{"formula": "trigonal Lu3IrCo2", "sg": "P-3m1, trigonal", "xc": "PBEsol+DMFT", "largest lasting moment of a d shell in the paramagnet [μB]": 0.494, "largest instantaneous moment of a d shell [μB]": 1.486, "mass enhancement of the quasiparticles": 1.756}
{"formula": "tetragonal ordered InAs0.75Sb0.25", "sg": "P-4m2, tetragonal", "xc": "DFT (PBEsol)", "shear modulus (Hill average) [GPa]": 24.35, "Young's modulus (Hill average) [GPa]": 63.35, "elastic constant C11 [GPa]": 90.22, "elastic constant C12 [GPa]": 27.15, "elastic constant C13 [GPa]": 42.32, "elastic constant C33 [GPa]": 73.95}
{"formula": "trigonal Rb3ClBr2", "sg": "P-3m1, trigonal", "case": "lattice parameters set to Cs3ClBr2 values", "xc": "SOGGA11-X", "calculated smallest direct gap [eV]": 6.340}
{"formula": "orthorhombic NaAgS", "sg": "Cmme, orthorhombic", "xc": "HSE06 hybrid DFT", "calculated smallest direct gap [eV]": 3.525}
{"formula": "tetragonal SrPbSn2O6", "sg": "P42/mcm, tetragonal", "xc": "DFT (PBEsol)", "mean electron mass [m_e]": 0.53}
{"formula": "monoclinic Zn6S3SeTe2", "sg": "Cm, monoclinic", "xc": "HSE06 hybrid DFT", "calculated smallest direct gap [eV]": 1.671}
{"formula": "1T-Nb2CS2", "sg": "P-3m1, trigonal", "case": "shear strain of +0.75% between the [1-100] and [0001] directions", "xc": "r²SCAN+D3(BJ)", "mean distance to the nearest neighbour [Å]": 2.334, "shortest distance from C to its first shell of neighbours [Å]": 2.232, "longest distance from C to its first shell of neighbours [Å]": 2.233}
{"formula": "Mn4Si7", "sg": "P-4c2", "case": "+1.6% uniaxial strain along [001], other dimensions held", "xc": "LAK", "mean electron mass [m_e]": 1.76}
{"formula": "orthorhombic TiCo2PtAl2", "sg": "Amm2, orthorhombic", "xc": "r2SCAN meta-GGA", "density [g/cm³]": 8.738, "mean distance to the nearest neighbour [Å]": 2.527, "lattice constant a [Å]": 3.010, "lattice constant b [Å]": 4.179, "lattice constant c [Å]": 12.53, "mean distance from the Pt site to its 8 nearest neighbours [Å]": 2.614}
{"formula": "rhombohedral Fe2Rh2Pd3", "sg": "R3m, rhombohedral", "xc": "DFT (PBEsol)", "density of states within about 0.2 eV of the Fermi level [states/eV per atom]": 1.291, "spin polarisation near the Fermi level [%]": 13.83, "largest spin moment on one atom [μB]": 2.892}
{"formula": "Hf3Pt2NiSi3", "sg": "P3m1", "xc": "DFT (PBEsol)", "static permittivity": 21.0}
{"formula": "rhombohedral Nb3Ta2Mo2", "sg": "R-3m, rhombohedral", "xc": "HSE06 hybrid DFT", "bulk modulus [GPa]": 213}
{"formula": "Hf4O", "sg": "Pm-3m", "xc": "r²SCAN+rVV10", "volume [Å³/atom]": 17.9}
{"formula": "triclinic C4H9NO2Se", "sg": "P-1, triclinic", "case": "-0.5% [010] uniaxial strain", "xc": "r²SCAN+D3(BJ)", "remark": "doubtful", "hole mass (harmonic mean over directions) [m_e]": 2.664}
{"formula": "SnS2", "sg": "R-3m", "xc": "rev-vdW-DF2", "bulk modulus [GPa]": 34, "experiment": "SnS2 (berndtite, P-3m1): bulk modulus = 29 GPa (single crystal, linear P-V fit to 5 GPa, static compression)"}
{"formula": "Zn5SeTe4", "sg": "I-4m2", "xc": "DFT (PBEsol)", "elastic constant C33 [GPa]": 73.11, "elastic constant C44 [GPa]": 33.08, "Poisson's ratio (Hill average)": 0.297, "longitudinal speed of sound in a polycrystal [km/s]": 3.884, "transverse speed of sound in a polycrystal [km/s]": 2.087, "elastic Debye temperature [K]": 232.0}